First-principles data

Formula & Case & Theory & Remark & C_Q(¹⁷O) [MHz] & EFG tensor asymmetry \\
\hline
InGaZnO4 quenched into the amorphous state at 3 K ps⁻¹ & O atom (bonded to 1 Ga and 2 Zn; to 1 In, 1 Ga and 2 Zn without the defect; 3.43 Å from the defect) at an O vacancy (charge +2; the missing O was bonded to 1 In, 1 Ga and 1 Zn; nearest metals Zn at 2.3 Å, Zn at 2.8 Å, Ga at 3.0 Å, Ga at 3.0 Å and In at 3.2 Å) & DFT-r2SCAN & such values missed their lab check; a learned potential made the glass & 4.74 & 0.18 \\